Q: What does LAK give for VNb₂TaO₈ (Cmm2)?
A: The magnetic moment is 0.33 μB/atom.